## GaAlS3 (R3c, no. 161), neutral antisite S on the Al sublattice (S_Al), 40-atom supercell
DFT (PBEsol) results
mean radial shift ⟨Δr⟩ of the defect's first neighbours (negative if inward): 0.068 Å
greatest distance moved by any host atom: 0.220 Å

## ordered TiS0.5Se1.5 (P3m1, no. 156), Ta dopant on a Ti site (Ta_Ti) (next to 6 Se), on 1 of 8 sublattice sites
DFT (PBE) results
remark: doubtful
density of states within about 0.4 eV of the Fermi energy: 0.460 states/eV per atom